Simulation summary

Q: What does r2SCAN+rVV10 give for SnTe3 (tin telluride) (space group P4/mmm)?
A: The spin polarization of the current (negative for minority spin) is 0.00 %, the r.m.s. velocity on the Fermi surface is 14.03 10⁵ m/s, the minimum plasma frequency over all directions is 7.91 eV, the ρλ is 11.3 10⁻¹⁶ Ω m², the best-axis ρλ product is 10.6 10⁻¹⁶ Ω m² and the resistivity–mean free path product along the least favorable axis is 11.7 10⁻¹⁶ Ω m².

Task: estimate the r2SCAN+rVV10 result for MgAl2Te4 (magnesium aluminum telluride) (space group R-3m) (temperature: 300).
Answer: lattice thermal conductivity along the most conductive direction at 300 K (BTE, r2SCAN) 9.01 W m-1 K-1, isotopically pure average lattice thermal conductivity at 300 K (r2SCAN, BTE) 6.80 W m-1 K-1, four-phonon scattering fraction for heat-carrying modes at 300 K from the Boltzmann transport equation with r2SCAN 12.0 %, cutoff MFP giving half of the total lattice thermal conductivity at 300 K by the BTE with the r2SCAN meta-GGA 39.5 nm, aa component of the lattice thermal conductivity tensor at 300 K (BTE with r2SCAN force constants) 9.01 W m-1 K-1 and lattice thermal conductivity along the b axis at 300 K (BTE, r2SCAN) 9.01 W m-1 K-1

Task: estimate the DFT (r2SCAN) result for Ta9Os8AuSn3Sb6 (space group P31m).
Answer: bulk modulus B 195 GPa

Q: What does r2SCAN+D4 give for TaW2B3 (tantalum tungsten boride) (space group Cmcm)?
A: The atomic volume is 10.5 Å³/atom.

Task: estimate the DFT-PBEsol result for intermetallic Yb4Bi3 (space group I-43d).
Answer: atomic volume 29.4 Å³/atom

Q: What does r2SCAN+rVV10 give for Cs2Zn3SnTe6 (cesium zinc tin telluride) (space group C2/c)?
A: The formation energy is -0.72 eV/atom.

Task: estimate the DFT (r2SCAN) result for La12TiV13O42 (lanthanum titanium vanadium oxide) (space group P1).
Answer: D_calc 6.21 g/cm^3, energy relative to competing phases 12 meV atom⁻¹ and cohesive energy per atom 6.67 eV/atom

Task: estimate the r2SCAN+U result for FePtO2 (space group R-3m).
Answer: atomic volume 11.6 Å³/atom

Q: What does r2SCAN+rVV10 give for rhombohedral WS2?
A: The lattice thermal conductivity along the most conductive direction at 300 K (BTE, r2SCAN) is 197.72 W m-1 K-1 and the isotope effect P = κ_pure/κ_nat − 1 on the lattice thermal conductivity at 300 K in vdW-corrected r2SCAN is 35.6 %.

Q: What does DFT (r2SCAN) give for CuInSe2 (copper indium selenide) (space group P-4m2)?
A: The bulk modulus B is 62 GPa.
Measurements on CuInSe2 (I-42d) find a bulk modulus of 75 GPa.

Task: estimate the DFT (r2SCAN) result for BaMgPt2O6 (barium magnesium platinum oxide) (space group C2221).
Answer: modulus of elasticity in shear 41 GPa and Young's modulus (Y) 107 GPa

Q: What does DFT (r2SCAN) give for CuZn2GaS4 (space group P2221)?
A: The lattice thermal conductivity along the most conductive direction at 300 K (BTE, r2SCAN) is 15.00 W m-1 K-1.